Relaxed structures from a DFT study of Fe on B's site at the B core of the 90° Shockley partial in BAs (F-43m)

They can include metastable forms and reference structures, such as a clean host or a free molecule. Learned potentials proposed many of the starting structures, and made any amorphous part.

The defect in the dipole's cell (As288B287Fe, charge -1, net moment 2 μB), relaxed in r2SCAN:
576
Lattice="16.5858 -16.6472 0.0114 18.557 16.6472 -0.0169 0 0 13.5337" pbc="T T T"
As 17.33 -14.208 0.025
B 19.242 -13.5 0.022
As 13.286 -11.443 0.025
As 19.155 -11.429 0.016
B 15.239 -10.738 0.022
B 21.072 -10.712 0.007
As 9.278 -8.674 0.03
As 15.204 -8.656 0.02
As 21.041 -8.659 0.007
B 17.163 -7.967 0.015
B 11.25 -7.947 0.023
As 17.181 -5.891 0.015
As 22.982 -5.929 0.001
As 11.26 -5.824 0.016
B 24.922 -5.276 0.016
B 7.252 -5.166 0.023
B 13.264 -5.163 0.019
B 19.145 -5.205 0.009
As 24.953 -3.234 0.021
As 30.627 -3.208 0.004
As 7.184 -3.076 0.026
As 13.364 -3.076 0.006
As 19.229 -3.13 0.009
B 3.178 -2.437 0.018
B 15.375 -2.41 0.005
B 21.196 -2.448 0.001
As 32.334 -0.373 -0.003
As 15.597 -0.335 0.01
B 0.985 0.352 0.034
B 17.574 0.353 -0.002
As 17.805 2.426 0.003
As 29.994 2.37 0.023
As 6.496 2.485 -0.001
As 12.094 2.582 -0.001
B 25.821 3.005 0.026
B 19.79 3.118 0.004
B 31.935 3.125 0.016
B 14.026 3.197 -0.004
As 25.847 5.126 0.016
As 14.087 5.241 -0.001
As 19.892 5.193 0.005
B 27.84 5.845 0.013
B 16.027 5.912 0
B 21.874 5.874 0.01
As 16.052 7.97 0.002
As 21.903 7.959 0.009
B 12.19 8.645 0.006
B 17.991 8.662 0.002
B 23.872 8.653 0.016
As 12.177 10.683 0.022
As 17.967 10.732 0.001
As 23.852 10.75 0.012
B 14.096 11.387 -0.005
B 19.901 11.43 0.003
As 19.812 13.506 -0.003
B 15.928 14.184 -0.003
B 26.879 -2.596 0.081
As 2.981 -0.344 0.062
B 6.749 0.389 0.075
B 11.657 0.604 0.243
As 27.073 -0.595 0.29
B 10.003 0.641 0.889
As 9.343 2.589 1.482
As 10.333 -2.902 1.569
As 29.446 -0.519 1.617
B 7.365 5.959 1.637
As 14.41 -14.216 1.715
B 16.336 -13.502 1.716
As 16.239 -11.43 1.711
As 22.043 -11.407 1.69
B 12.257 -10.781 1.715
B 18.175 -10.734 1.707
As 12.235 -8.667 1.712
As 18.139 -8.662 1.704
As 23.933 -8.656 1.675
B 8.288 -7.953 1.722
B 14.211 -7.965 1.713
B 20.08 -7.967 1.699
B 25.874 -8.005 1.69
As 25.872 -5.978 1.7
As 14.229 -5.869 1.714
As 20.096 -5.902 1.7
As 8.273 -5.819 1.723
B 27.798 -5.312 1.741
B 16.214 -5.193 1.708
B 22.044 -5.223 1.694
B 10.261 -5.067 1.698
As 22.112 -3.156 1.696
As 4.186 -3.115 1.705
As 16.301 -3.112 1.71
B 24.061 -2.496 1.705
B 29.691 -2.55 1.702
B 6.117 -2.394 1.728
B 18.289 -2.427 1.701
B 12.418 -2.324 1.668
As 18.479 -0.352 1.696
As 24.213 -0.409 1.679
As 12.782 -0.254 1.728
B 20.47 0.339 1.676
B 33.234 0.345 1.692
B 14.734 0.382 1.711
As 3.642 2.447 1.705
As 20.743 2.409 1.692
As 14.924 2.456 1.691
B 28.875 2.974 1.709
B 16.879 3.133 1.695
B 22.779 3.075 1.694
B 5.522 3.183 1.683
B 11.205 3.326 1.663
As 28.829 5.115 1.703
As 16.972 5.203 1.693
As 22.857 5.164 1.699
As 11.214 5.325 1.679
B 24.86 5.83 1.717
B 13.152 5.948 1.689
B 18.93 5.891 1.696
As 13.161 7.981 1.696
As 18.961 7.966 1.695
As 24.872 7.952 1.71
B 15.09 8.664 1.693
B 20.916 8.656 1.698
As 15.067 10.718 1.694
As 20.894 10.738 1.697
B 16.987 11.422 1.693
B 22.842 11.444 1.701
As 16.908 13.49 1.689
B 18.817 14.199 1.692
As 18.615 16.291 1.699
As 27.795 -3.282 1.773
B 3.958 0.367 1.765
As 26.739 2.3 1.759
As 6.014 -0.292 1.854
B 26.172 0.276 1.879
As 10.009 -0.032 2.87
B 8.36 3.252 3.23
B 30.308 0.305 3.333
As 8.336 5.284 3.307
As 17.334 -14.207 3.407
B 19.245 -13.496 3.405
As 13.286 -11.448 3.403
As 19.155 -11.43 3.397
B 15.239 -10.741 3.401
B 21.075 -10.727 3.387
As 9.277 -8.679 3.408
As 15.205 -8.659 3.401
As 21.04 -8.67 3.387
B 17.163 -7.969 3.396
B 22.971 -7.985 3.372
B 11.248 -7.945 3.397
As 17.182 -5.893 3.396
As 22.974 -5.944 3.383
As 11.253 -5.82 3.394
B 24.914 -5.315 3.385
B 7.236 -5.157 3.42
B 13.252 -5.151 3.406
B 19.144 -5.205 3.391
As 24.931 -3.294 3.389
As 30.634 -3.202 3.401
As 7.078 -3.062 3.427
As 13.312 -3.053 3.412
As 19.227 -3.132 3.39
B 3.173 -2.442 3.409
B 15.345 -2.404 3.406
B 21.189 -2.448 3.385
Fe 9.213 -2.081 3.443
As 21.351 -0.372 3.375
As 32.307 -0.375 3.369
As 2.966 -0.348 3.416
As 15.563 -0.33 3.437
B 23.301 0.297 3.352
B 0.994 0.353 3.395
B 17.566 0.353 3.411
B 11.888 0.475 3.409
As 17.804 2.425 3.391
As 23.716 2.357 3.412
As 29.982 2.376 3.382
As 6.479 2.526 3.382
As 12.082 2.533 3.353
B 19.792 3.113 3.387
B 31.933 3.12 3.383
B 14.015 3.173 3.381
As 25.845 5.121 3.432
As 14.081 5.228 3.38
As 19.891 5.189 3.387
B 27.84 5.839 3.401
B 16.024 5.902 3.385
B 21.872 5.868 3.389
B 10.254 5.965 3.367
As 10.251 7.991 3.381
As 16.049 7.962 3.384
As 21.899 7.954 3.39
B 12.193 8.641 3.393
B 23.865 8.647 3.397
B 17.988 8.657 3.388
As 12.185 10.675 3.409
As 17.964 10.727 3.386
As 23.844 10.743 3.396
B 14.098 11.389 3.393
B 19.897 11.424 3.389
As 19.809 13.499 3.386
B 15.934 14.185 3.382
B 26.831 -2.597 3.481
B 25.818 2.998 3.464
As 26.559 -0.592 3.744
B 6.929 0.509 3.661
B 8.579 0.453 4.322
As 24.249 -0.557 4.93
As 9.215 2.48 4.896
B 11.146 3.17 5.043
B 7.374 5.946 5.021
As 14.401 -14.219 5.096
B 16.331 -13.507 5.098
As 16.236 -11.433 5.095
As 22.043 -11.401 5.083
B 12.283 -10.749 5.094
B 18.173 -10.737 5.09
As 12.252 -8.654 5.09
As 18.135 -8.666 5.088
As 23.938 -8.658 5.058
B 8.284 -7.97 5.103
B 14.222 -7.958 5.091
B 20.076 -7.975 5.08
B 25.873 -7.988 5.08
As 25.873 -5.956 5.089
As 14.239 -5.87 5.09
As 20.09 -5.913 5.082
As 8.278 -5.85 5.101
B 27.808 -5.304 5.112
B 10.288 -5.162 5.12
B 16.221 -5.193 5.088
B 22.033 -5.242 5.074
As 27.799 -3.272 5.14
As 22.089 -3.19 5.075
As 4.154 -3.142 5.122
As 16.311 -3.116 5.089
B 24.029 -2.571 5.067
B 29.663 -2.504 5.083
B 6.06 -2.416 5.119
B 18.298 -2.427 5.083
As 18.499 -0.352 5.092
As 29.507 -0.408 5.05
B 20.476 0.343 5.075
B 33.247 0.345 5.064
B 3.847 0.364 5.119
B 14.586 0.375 5.141
As 26.993 2.339 5.148
As 14.898 2.445 5.086
As 20.735 2.414 5.083
As 3.641 2.453 5.085
B 16.868 3.123 5.082
B 22.754 3.092 5.084
B 28.961 3.083 5.094
B 5.531 3.198 5.078
As 11.178 5.234 5.053
As 16.966 5.197 5.079
As 22.847 5.174 5.085
As 28.881 5.172 5.087
B 24.846 5.85 5.101
B 13.125 5.901 5.073
B 18.927 5.884 5.08
As 13.145 7.951 5.08
As 18.957 7.958 5.08
As 24.865 7.955 5.091
B 15.083 8.64 5.076
B 20.912 8.645 5.083
As 15.068 10.695 5.076
As 20.885 10.725 5.084
B 16.986 11.416 5.078
B 22.828 11.425 5.089
As 16.914 13.489 5.074
B 18.825 14.198 5.082
As 18.641 16.292 5.075
As 10.372 -3.077 5.176
B 12.374 -2.355 5.153
As 5.792 -0.316 5.159
As 12.506 -0.254 5.227
B 27.55 0.299 5.275
As 8.689 -0.306 6.399
B 8.359 3.227 6.637
B 9.142 -2.373 6.723
As 21.435 -0.38 6.732
B 23.48 0.298 6.703
B 30.417 0.301 6.726
As 23.757 2.366 6.745
As 8.329 5.265 6.699
B 10.251 5.943 6.741
As 17.333 -14.207 6.793
B 19.246 -13.499 6.788
As 13.289 -11.443 6.79
As 19.157 -11.428 6.781
B 15.241 -10.738 6.789
B 21.075 -10.711 6.771
As 9.281 -8.685 6.795
As 15.205 -8.656 6.785
As 21.044 -8.656 6.771
B 11.262 -7.983 6.793
B 17.164 -7.967 6.781
B 22.979 -7.968 6.753
As 11.279 -5.888 6.785
As 17.183 -5.89 6.781
As 22.989 -5.918 6.765
B 24.933 -5.26 6.779
B 7.246 -5.185 6.793
B 13.269 -5.179 6.787
B 19.147 -5.204 6.775
As 24.967 -3.208 6.788
As 30.638 -3.222 6.761
As 7.173 -3.099 6.782
As 13.374 -3.087 6.795
As 19.232 -3.13 6.776
B 3.174 -2.439 6.814
B 15.379 -2.415 6.789
B 21.203 -2.45 6.766
As 32.361 -0.375 6.757
As 2.99 -0.345 6.835
As 15.584 -0.339 6.788
B 0.996 0.353 6.808
B 6.75 0.373 6.821
B 17.568 0.351 6.773
As 17.801 2.423 6.775
As 30.001 2.373 6.785
As 6.498 2.47 6.759
As 12.074 2.553 6.782
B 25.83 3.008 6.791
B 19.789 3.115 6.774
B 31.942 3.127 6.781
B 14.009 3.18 6.769
As 25.85 5.126 6.781
As 14.079 5.229 6.77
As 19.891 5.19 6.774
B 27.841 5.841 6.777
B 16.021 5.905 6.77
B 21.873 5.869 6.778
As 10.25 7.975 6.752
As 16.048 7.964 6.771
As 21.9 7.954 6.778
B 12.189 8.636 6.772
B 23.869 8.646 6.784
B 17.988 8.658 6.772
As 12.18 10.674 6.787
As 17.965 10.728 6.773
As 23.847 10.74 6.78
B 14.1 11.375 6.76
B 19.899 11.427 6.777
As 19.809 13.503 6.785
B 15.936 14.179 6.764
B 26.909 -2.584 6.853
B 11.614 0.57 7.048
As 27.216 -0.586 7.122
B 9.962 0.556 7.742
As 29.481 -0.552 8.318
As 9.335 2.53 8.279
As 23.934 -8.656 8.435
B 10.28 -5.137 8.44
As 10.301 -3.02 8.396
B 20.496 0.337 8.441
B 5.525 3.185 8.445
B 11.182 3.307 8.438
As 11.206 5.309 8.449
B 7.367 5.957 8.395
As 14.41 -14.215 8.483
B 16.337 -13.502 8.483
As 16.239 -11.43 8.479
As 22.045 -11.405 8.452
B 12.261 -10.789 8.486
B 18.176 -10.734 8.473
As 12.241 -8.683 8.484
As 18.14 -8.662 8.471
B 8.289 -7.97 8.487
B 14.215 -7.971 8.482
B 20.082 -7.966 8.464
B 25.874 -8.003 8.454
As 25.871 -5.974 8.465
As 14.235 -5.876 8.483
As 20.099 -5.901 8.465
As 8.287 -5.847 8.479
B 27.803 -5.323 8.506
B 16.219 -5.195 8.477
B 22.048 -5.219 8.459
As 27.799 -3.298 8.545
As 22.119 -3.152 8.462
As 4.231 -3.11 8.494
As 16.313 -3.114 8.482
B 29.697 -2.579 8.459
B 24.07 -2.491 8.475
B 6.193 -2.377 8.506
B 12.393 -2.355 8.455
B 18.299 -2.429 8.471
As 18.494 -0.354 8.46
As 24.246 -0.408 8.451
As 12.736 -0.283 8.524
B 33.233 0.346 8.461
B 3.97 0.369 8.533
B 14.702 0.367 8.487
As 26.744 2.31 8.529
As 3.646 2.448 8.471
As 14.907 2.443 8.463
As 20.752 2.407 8.458
B 28.875 2.979 8.473
B 16.869 3.127 8.465
B 22.788 3.07 8.462
As 28.831 5.116 8.468
As 16.966 5.199 8.462
As 22.861 5.161 8.466
B 24.861 5.828 8.484
B 13.143 5.937 8.457
B 18.928 5.89 8.464
As 24.876 7.948 8.475
As 13.156 7.973 8.465
As 18.962 7.966 8.464
B 15.086 8.658 8.462
B 20.92 8.659 8.467
As 15.065 10.713 8.464
As 20.901 10.742 8.468
B 16.984 11.419 8.463
B 22.855 11.45 8.472
As 16.905 13.486 8.462
B 18.811 14.197 8.469
As 18.617 16.29 8.47
As 6.041 -0.276 8.624
B 26.215 0.279 8.653
As 9.852 -0.242 9.79
B 8.354 3.276 9.999
B 22.97 -7.982 10.134
As 22.974 -5.942 10.148
B 9.407 -2.301 10.08
As 21.373 -0.372 10.145
As 32.275 -0.382 10.119
B 23.332 0.293 10.138
B 30.24 0.306 10.099
As 29.967 2.38 10.149
As 12.033 2.487 10.126
B 13.983 3.147 10.15
As 14.066 5.212 10.148
As 8.333 5.297 10.068
B 10.251 5.972 10.131
As 10.25 7.995 10.145
B 15.923 14.182 10.148
As 17.335 -14.207 10.174
B 19.246 -13.496 10.171
As 13.283 -11.452 10.175
As 19.155 -11.43 10.164
B 15.238 -10.745 10.17
B 21.075 -10.726 10.152
As 9.279 -8.685 10.176
As 15.205 -8.662 10.17
As 21.041 -8.669 10.153
B 11.251 -7.956 10.169
B 17.164 -7.972 10.164
As 17.185 -5.895 10.164
As 11.258 -5.837 10.158
B 24.913 -5.311 10.152
B 13.254 -5.159 10.174
B 19.147 -5.206 10.159
B 7.305 -5.114 10.178
As 24.932 -3.288 10.161
As 30.627 -3.203 10.176
As 13.317 -3.061 10.178
As 19.237 -3.133 10.158
As 7.293 -2.978 10.174
B 26.834 -2.595 10.242
B 3.19 -2.438 10.176
B 15.351 -2.406 10.172
B 21.198 -2.447 10.154
As 2.974 -0.345 10.184
As 15.566 -0.332 10.199
B 0.995 0.353 10.164
B 11.797 0.402 10.194
B 17.573 0.353 10.171
As 17.807 2.425 10.154
As 23.723 2.356 10.183
As 6.474 2.552 10.152
B 25.818 3.003 10.235
B 19.797 3.115 10.15
B 31.927 3.115 10.153
As 25.845 5.122 10.199
As 19.897 5.193 10.152
B 27.841 5.836 10.169
B 16.014 5.894 10.152
B 21.881 5.876 10.155
As 16.044 7.958 10.152
As 21.913 7.968 10.156
B 12.192 8.64 10.159
B 17.986 8.655 10.155
B 23.889 8.669 10.162
As 12.183 10.672 10.178
As 17.964 10.727 10.154
As 23.882 10.781 10.16
B 14.094 11.388 10.161
B 19.9 11.426 10.156
As 19.818 13.501 10.154
As 26.551 -0.588 10.49
B 6.928 0.557 10.451
B 8.572 0.56 11.157
As 9.195 2.528 11.677
As 23.934 -8.651 11.823
B 20.076 -7.977 11.848
B 25.871 -7.985 11.845
As 20.089 -5.915 11.85
B 22.032 -5.243 11.843
As 22.091 -3.191 11.846
As 10.295 -2.997 11.817
B 24.028 -2.569 11.843
B 18.303 -2.427 11.847
As 24.255 -0.553 11.754
As 29.467 -0.408 11.839
B 20.477 0.344 11.837
B 33.213 0.343 11.828
As 14.899 2.446 11.847
As 20.737 2.415 11.847
B 16.87 3.125 11.843
B 11.136 3.189 11.81
As 11.178 5.245 11.817
As 16.968 5.199 11.843
B 13.124 5.908 11.839
B 18.931 5.888 11.844
B 7.369 5.96 11.782
As 13.146 7.956 11.847
As 18.963 7.964 11.845
B 15.082 8.645 11.843
B 20.92 8.654 11.848
As 15.065 10.7 11.845
As 20.899 10.736 11.846
B 16.983 11.419 11.843
B 22.85 11.44 11.849
As 16.906 13.492 11.84
B 18.817 14.198 11.84
As 18.623 16.291 11.833
As 14.393 -14.221 11.864
B 16.327 -13.51 11.865
As 16.234 -11.435 11.863
As 22.04 -11.393 11.852
B 12.28 -10.747 11.867
B 18.172 -10.739 11.857
As 18.135 -8.668 11.856
As 12.249 -8.647 11.863
B 8.288 -7.966 11.869
B 14.221 -7.958 11.861
As 25.868 -5.956 11.856
As 14.237 -5.87 11.86
As 8.287 -5.843 11.868
B 27.803 -5.302 11.879
B 16.222 -5.193 11.855
B 10.272 -5.117 11.853
As 27.788 -3.272 11.908
As 4.214 -3.125 11.86
As 16.318 -3.116 11.851
B 29.649 -2.5 11.857
B 6.154 -2.375 11.864
B 12.348 -2.339 11.889
As 18.504 -0.352 11.852
As 5.803 -0.29 11.935
B 3.848 0.366 11.889
B 14.597 0.377 11.9
As 26.983 2.342 11.918
As 3.64 2.456 11.854
B 22.753 3.094 11.85
B 28.952 3.083 11.867
B 5.525 3.209 11.85
As 22.85 5.177 11.852
As 28.878 5.172 11.858
B 24.848 5.854 11.868
As 24.871 7.962 11.859
As 12.522 -0.248 11.985
B 27.511 0.3 12.037
As 8.685 -0.253 13.156
B 9.14 -2.308 13.428
B 8.341 3.279 13.396
B 22.974 -7.974 13.523
As 21.409 -0.375 13.509
B 23.425 0.3 13.482
B 30.384 0.297 13.523
As 23.741 2.364 13.516
As 8.321 5.298 13.468
B 10.251 5.955 13.506
As 10.251 7.984 13.518
